Calculated properties

Compound  Space group  System  Theory  Remark  Result
C  P6_3/mmc, no. 194  cleavage along the (11-20) plane, graphitic structure, cut between atomic planes 1.23 Å apart  optB88-vdW on rescaled r2SCAN+rVV10 geometries  not checked against measurements; may depend on the slab's thickness; the clean faces are a reconstruction, which may need heat to form  relaxed W_sep (1×1 cell, total for the two surfaces) 6.67 J m-2
ZrS2  P-3m1, no. 164  cleavage along the (0001) plane, 1T polytype, cut between atomic planes 2.97 Å apart, with S outermost on both sides  rev-vdW-DF2 on rescaled r2SCAN+rVV10 geometries  not checked against measurements  relaxed W_sep (1×1 cell, total for the two surfaces) 0.326 J m-2; unrelaxed cleavage energy (total for both faces) 0.326 J m-2; ideal cleavage strength (rigid separation, estimated at the r2SCAN+rVV10 peak-stress opening) 1.62 GPa
CaO  Fm-3m, no. 225  cleavage along the (100) plane, cut between atomic planes 2.40 Å apart, with Ca and O outermost on both sides  r2SCAN+rVV10 on r2SCAN geometries  not checked against measurements  relaxed W_sep (1×1 cell, total for the two surfaces) 1.885 J m-2; unrelaxed cleavage energy (total for both faces) 1.913 J m-2; σ_max of the rigid traction–separation curve (estimated at the r²SCAN peak position) 13.7 GPa
ZrAl3  I4/mmm, no. 139  cleavage along the (100) plane, D023 structure, cut between atomic planes 2.00 Å apart, with Zr and Al outermost on both sides  PBEsol on rescaled r2SCAN geometries  not checked against measurements  relaxed W_sep (1×1 cell, total for the two surfaces) 3.66 J m-2; unrelaxed cleavage energy (total for both faces) 3.72 J m-2; σ_max of the rigid traction–separation curve (estimated at the r²SCAN peak position) 24.9 GPa
Rh  Fm-3m  cleavage through a sheet of interstitial H in the (111) plane, 31.98 H per nm² or 2 per primitive cell of the plane, neutral cell, cut between atomic planes 2.19 Å apart  RPBE on rescaled r2SCAN geometries  not checked against measurements; the guests' form in the crystal is probably only metastable  energy per unit cross-sectional area to cleave into two relaxed surfaces 0.219 J m-2
ZrN  Fm-3m  cleavage on the (210) plane, cut between atomic planes 1.03 Å apart, with Zr and N outermost on both sides  r2SCAN+rVV10 on r2SCAN geometries  not checked against measurements; r2SCAN probably overstates the clean faces' magnetism  relaxed W_sep (1×1 cell, total for the two surfaces) 5.13 J m-2; unrelaxed cleavage energy (total for both faces) 5.76 J m-2; σ_max of the rigid traction–separation curve (estimated at the r²SCAN peak position) 37.9 GPa
Mo  Im-3m, no. 229  brittle cleavage along a (100) sheet of Nb solutes occupying Mo lattice sites, 2.52 Nb per nm² or 1 per 4 primitive cells of the plane, neutral cell, cut between atomic planes 1.58 Å apart  r2SCAN  not checked against measurements; may be of another magnetic state; r2SCAN probably overstates the clean faces' magnetism  energy per unit cross-sectional area to cleave into two relaxed surfaces 6.76 J m-2
Cu  Fm-3m, no. 225  brittle cleavage along a (100) sheet of Mo solutes occupying Cu lattice sites, 3.92 Mo per nm² or 1 per 4 primitive cells of the plane, neutral cell, cut between atomic planes 1.79 Å apart  r2SCAN  not checked against measurements  energy per unit cross-sectional area to cleave into two relaxed surfaces 3.68 J m-2
AlP  F-43m  cleavage on the (110) plane, cut between atomic planes 1.94 Å apart, with Al and P outermost on both sides  PBEsol on rescaled r2SCAN geometries  not checked against measurements  relaxed W_sep (1×1 cell, total for the two surfaces) 1.997 J m-2; unrelaxed cleavage energy (total for both faces) 3.05 J m-2; σ_max of the rigid traction–separation curve (estimated at the r²SCAN peak position) 19.6 GPa
TiB2  P6/mmm, no. 191  cleavage along the (10-11) plane, AlB2-type structure, cut between atomic planes 1.36 Å apart, with B outermost on both sides  r2SCAN+rVV10 on r2SCAN geometries  not checked against measurements  relaxed W_sep (1×1 cell, total for the two surfaces) 7.07 J m-2; unrelaxed cleavage energy (total for both faces) 7.59 J m-2; σ_max of the rigid traction–separation curve (estimated at the r²SCAN peak position) 57.6 GPa
Rh2Si  Pnma, no. 62  cleavage along the (100) plane, Co2Si-type structure, axes b < a < c, cut between atomic planes 0.72 Å apart, with Rh outermost on both sides  PBEsol on rescaled r2SCAN geometries  not checked against measurements  relaxed W_sep (1×1 cell, total for the two surfaces) 4.94 J m-2; unrelaxed cleavage energy (total for both faces) 5.39 J m-2; σ_max of the rigid traction–separation curve (estimated at the r²SCAN peak position) 32.8 GPa
Si2N2O  Cmc2_1, no. 36  cleavage along the (100) plane, sinoite structure, axes c < b < a, a cut that shares one atomic plane's atoms between the two sides, with O outermost on both sides, reconstructed in a cell of 7.33 × 7.33 Å at 97°  PBEsol on rescaled r2SCAN geometries  not checked against measurements; may be of another magnetic state; may depend on the slab's thickness; the clean faces are a reconstruction, which may need heat to form; the slab may have begun to change phase, so it may depend on the thickness  ideal work of separation to form two relaxed surfaces in the most favorable configuration found with r2SCAN 3.88 J m-2